Simulation summary

DFT (LDA) gives K2MgH3F (Immm) a CBM effective mass of 0.50 m0. DFT-PBEsol gives Cd2Si2As3P (C2, no. 5) a CBM effective mass of 0.08 m0. r2SCAN+rVV10 predicts that SrPb2I6 (C2/m, no. 12) has a CBM effective mass of 0.38 m0. HSE06+D3 predicts that CaOBr (C2/m, no. 12) (remark: doubtful) has a CBM effective mass of 1.21 m0. DFT-PBEsol predicts that AlIn2GaPAs3 (Cm, no. 8) (remark: doubtful: the gap is so narrow that the bands may be inverted) has a CBM effective mass of 0.04 m0. BEEF-vdW gives MnGa2O4 (C2/m, no. 12) (remark: not the ground state) a CBM effective mass of 0.29 m0. DFT (LDA) predicts that NaLiMgTe2 (Cm) has a CBM effective mass of 0.17 m0. DFT-PBEsol predicts that Ga2S2Te (Cc, no. 9) has a CBM effective mass of 0.25 m0. DFT-PBEsol predicts that Ba2CP2Br2 (C2/m, no. 12) (remark: doubtful) has a CBM effective mass of 3.63 m0. r2SCAN+D3(BJ) predicts that Cs2CuAgO2 (Fmmm, no. 69) has a CBM effective mass of 0.41 m0. HSE06+D3(BJ) gives HfSSe (C2/m) a CBM effective mass of 0.54 m0. rev-vdW-DF2 gives Cd6Zn6S9TeSe2 (P31m, no. 157) a CBM effective mass of 0.11 m0. DFT-r2SCAN gives VCrCl4I2 (C2/m, no. 12) (remark: not the ground state) a CBM effective mass of 3.82 m0. DFT-r2SCAN predicts that BeCu2Cl4 (I-42m, no. 121) has a CBM effective mass of 0.38 m0. DFT (LDA) gives K2HfH6 (P-62m, no. 189) a CBM effective mass of 1.12 m0. rSCAN gives CaMgMo2O8 (P422) a CBM effective mass of 1.94 m0. HLE16 gives Cs2SrSn2S4 (C2/m, no. 12) (remark: doubtful) a CBM effective mass of 0.64 m0. BEEF-vdW predicts that PbSbO2I (Cmcm) has a CBM effective mass of 0.37 m0. DFT-PBEsol gives Cu4Mg2SiGeSe4S4 (Amm2, no. 38) a CBM effective mass of 0.16 m0. SG4 gives half-Heusler TaIrGe a CBM effective mass of 0.27 m0. DFT-r2SCAN predicts that Cd2HgZn2Se5 (R3m, no. 160) has a CBM effective mass of 0.07 m0. DFT (LDA) gives ZnAs2F12 (P-1) a CBM effective mass of 0.83 m0. DFT (LDA) predicts that ZrTeSe4 (P2/m, no. 10) (remark: doubtful) has a CBM effective mass of 0.19 m0. DFT-PBEsol gives Cd3BPO7 (Cm, no. 8) a CBM effective mass of 0.40 m0. DFT-PBEsol gives Lu5Sc3C6 (P1, no. 1) (remark: doubtful) a CBM effective mass of 0.11 m0. rVV10 predicts that a 2D sheet of BiSeI (P21/m, no. 11) (3-layer-thick film) has a CBM effective mass of 0.18 m0. DFT-HSE06 predicts that a 2D sheet of Tl2ReBr6 (C2/m, no. 12) (1 ML) (remark: not the ground state) has a CBM effective mass of 0.83 m0. DFT (LDA) predicts that Pb2CdO2BrCl (P-1, no. 2) has a CBM effective mass of 0.43 m0. DFT-PBEsol predicts that Cs2ZnSbH (P21/m, no. 11) (remark: doubtful) has a CBM effective mass of 0.76 m0. MN15-L gives Sr2ScAgTe4 (P2/m) a CBM effective mass of 0.44 m0. DFT-r2SCAN predicts that CsKS (Pnma, no. 62) has a CBM effective mass of 0.31 m0. DFT-r2SCAN predicts that Zn2GeSe4 (I-42d, no. 122) has a CBM effective mass of 0.34 m0.